Calculated properties

r2SCAN molecular dynamics gives one impact of a neutral 25 eV Ar atom on Si(111), with one H on each top Si atom, after 5.2 exchanges per nm² of H for F (incident along the normal, on a line that passes 1.28 Å from F 1.6 Å above the top and 1.25 Å from Si 0.1 Å below the top, slab at 0 K, depths below the host's highest atom, negative above it) (remark: one trajectory, not a mean) a gain in potential energy (at 1.2 fs) of -0.01 eV, a gain in potential energy (at 7.1 fs) of 0.09 eV, a gain in potential energy (at 13 fs) of 1.03 eV, a gain in potential energy (at 19 fs) of 4.00 eV, a gain in potential energy (at 21.5 fs) of 4.59 eV and a gain in potential energy (at 25.5 fs) of 3.51 eV.